Formula  Symmetry  System  Theory  Remark  Work function [eV]
AlGaFe  I4mm  (100) surface plane, 12.1 Å thick film  PBEsol  doubtful  4.3
InAu5Ca4  P4/mmm  (110) surface plane, 7.6 Å thick film  HISS  -  3.2
AlAg2  P21/m  (010) surface plane, 6.0 Å thick film  TM  -  4.2
Zn3ZrSc  Cmcm  (001) surface plane, 8.5 Å thick film  HSE06  -  4.0
SrRuGe3  I4mm  (100) surface, 6.6 Å film  vdW-DF-cx  -  3.6
La2Au  Pnma  (001) surface, 4.7 Å film  r²SCAN+SOC  -  2.5
InAg2  Cmcm  (001) surface plane, 9.6 Å thick film  r²SCAN+SOC  -  4.4
BiAlPt2Zr2  I-42d  (110) surface plane, 8.9 Å thick film  r²SCAN  -  3.9
PtRh2Ir  R-3m  (11-20) surface plane, 12.2 Å thick film  PBEsol  -  5.0
Bi3Sr4Ba2O2  I4/mmm  (101) surface plane, 9.9 Å thick film  HSE06  -  3.0
VLaO3  Pnma  (100) surface plane, 5.5 Å thick film  PBEsol  not the ground state  3.0
CuSn4  P4/nbm  (101) surface, 8.6 Å film  N12  -  3.7
NiLaAs2  P4/nmm  (100) surface plane, 4.0 Å thick film  r²SCAN  -  4.3
In3HfSc2  P4/mmm  (101) surface plane, 12.2 Å thick film  PBEsol  -  3.7
PdNbTiHf  P4mm  (110) surface plane, 11.5 Å thick film  MVS  -  4.2
Sn2In2Sr3  Immm  (100) surface plane, 11.4 Å thick film  r²SCAN  -  3.7
Cu7Rh3  C2/m  (110) surface plane, 14.1 Å thick film  PBEsol  -  4.8
Ga2Zr  Cmmm  (010) surface plane, 12.8 Å thick film  AM05  -  3.6
Co2La  P6/mmm  (11-20) surface plane, 9.7 Å thick film  HISS  doubtful  3.1
GaRuMg  I4mm  (110) surface plane, 13.5 Å thick film  HSEsol+SOC  -  4.3
La5InSe4  I4/m  (110) surface, 13.7 Å film  HSE06  -  2.3
Al4Ni2RhIr  P4/mmm  (110) surface plane, 6.2 Å thick film  N12  -  4.6
CoMnS3  P21/m  (100) surface, 11.3 Å film  PBEsol  -  5.5
Au6Sn2Bi  C2/c  (001) surface, 7.0 Å film  PBEsol  -  4.3